Task: estimate the r²SCAN result for Ge2RuO6 [Pbcn].
Answer: net magnetic moment μ 0.00 μB/atom

Q: What does r²SCAN give for Y3Fe4Si6 [Cmmm]?
A: The net magnetic moment μ is 0.00 μB/atom.